Simulation summary

Within PBEsol, S1 Sb4 Sc5(110) surface (space group I4/mmm, tetragonal) (11.4 Å film) is found to have a work function of 4.1 eV.

Within LDA, the (110) surface of ScZr4N5 (space group I4/m) (15.2 Å film) is found to have a work function of 2.7 eV.

Within r²SCAN, Br substituting for Te (next to 1 In and 2 Sb) in a sheet of BiInSb2Te6 (1 in 12) (remark: doubtful) is found to have a work function of 4.4 eV.

The (10-10) surface of Ba2PdSn6 (space group P-3m1) (11.9 Å film) was studied in HSE06 (remark: doubtful), where its work function equals 2.9 eV.

A (110) film of MgScZr2 (about 9 Å thick, with Cd for the outermost Mg) was studied in HSE06, where its work function equals 3.4 eV.

Ce1 Cu2 Si2(100) surface (space group I4/mmm, tetragonal) (8.1 Å film) was studied in LDA, where its work function equals 4.1 eV.

Within MVS, Ru2 W1(001) surface (space group I4_1/amd, tetragonal) (17.6 Å film) is found to have a work function of 4.9 eV.

Within mBEEF, the (100) surface of CaZn2GaSi (space group I-4m2) (8.0 Å film) is found to have a work function of 4.1 eV.

The (11-20) surface of Ru2CoCu (space group P-6m2) (5.2 Å film) was studied in PBEsol, where its work function equals 4.4 eV.

A (010) film of TiPd (about 11 Å thick (on the ordered crystal's own axes), with Au for the outermost Pd) was studied in HISS, where its work function equals 4.6 eV.

Neutral lead on the indium site (PbIn) in a sheet of F4 In2 Pb1 (28-atom cell) was studied in r²SCAN (remark: doubtful), where its work function equals 2.8 eV.

The (101) surface of Ti4Fe5Ga (space group P4/mmm) (11.4 Å film) was studied in r²SCAN+rVV10 (remark: doubtful), where its work function equals 3.9 eV.

In8 Sr1(100) surface (space group I4/mmm, tetragonal) (14.7 Å film) was studied in r²SCAN+D4, where its work function equals 3.9 eV.

Bi1 In3 Se1(100) surface (space group P2_1/m, monoclinic) (13.0 Å film) was studied in HLE17 (remark: doubtful), where its work function equals 5.2 eV.

Al1 Au2(001) surface (space group I4_1/amd, tetragonal) (11.4 Å film) was studied in v2-sregTM, where its work function equals 4.6 eV.

A (100)-cut slab of La1 Mg2 Zn2 (about 9 Å thick (on the ordered crystal's own axes), with Sc for the outermost La) was studied in HSE06, where its work function equals 3.5 eV.

Ba1 Ca1 Zn1(110) surface (space group I4mm, tetragonal) (13.6 Å film) was studied in optB86b-vdW, where its work function equals 2.8 eV.

A (111)-cut slab of Mn3 Rh1 (about 8 Å thick, with Ir for the outermost Mn) was studied in BLYP, where its work function equals 4.7 eV.

The (101) surface of Y3Ni2Zn (space group P4/mmm) (12.9 Å film) was studied in rVV10, where its work function equals 3.8 eV.

Co2 Ga1 Ge2(0001) surface (space group P-3m1, trigonal) (14.1 Å film) was studied in r²SCAN, where its work function equals 4.8 eV.

Cu3 Ni4 Zn1(100) surface (space group I4/mmm, tetragonal) (5.9 Å film) was studied in r²SCAN (remark: doubtful: the cells may be in different spin or electronic states, so their differences needn't come from the stated change), where its work function equals 5.0 eV.

A (100) film of Ti7Nb3 (about 13 Å thick (on the ordered crystal's own axes)) was studied in LDA, where its work function equals 3.5 eV.

The (110) surface of WRhPt (space group I4mm) (3.9 Å film) was studied in LDA, where its work function equals 5.1 eV.

Within LDA, Ag1 In3 La2(11-20) surface (space group P3m1, trigonal) (7.3 Å film) is found to have a work function of 3.9 eV.